HSE06 ΔSCF on r2SCAN+rVV10 geometries run on hydroxylated (-111) surface of monoclinic HfO2 (2.3 terminal OH/nm², 2.3 bridging OH/nm², 2.3 H2O/nm²), O atom (bonded to H and C, and to Hf of the surface; donating an H bond to O) of intact adsorbed iPrOH, 0.76 nm⁻² coverage (remark: its lab check passed, but had no case like this) finished: O 1s core-level binding energy (CLBE, from the surface's pre-adsorption vacuum level, aligned to one measured peak) = 538.04 eV, O 1s core-level shift with respect to the substrate line = 3.32 eV
LAK ΔSCF on r2SCAN geometries run on Pt(111)/m-HfO2(010)/Pt(111) MIM stack, O atom (bonded to 4 Hf at 2.08 to 2.30 Å; 3.8 Å from the defect's centre; 4.1 Å into the monoclinic HfO2(010) from the electrode's outer plane) at interstitial N (1.2 Å outside the electrode's outer plane) in a stack (remark: atoms' shifts narrowly missed their lab check; one small model of the interface; the oxide's binding energies are probably too high) finished: O 1s core-electron binding energy (CEBE) from the Fermi level, with one-line calibration to experiment = 530.35 eV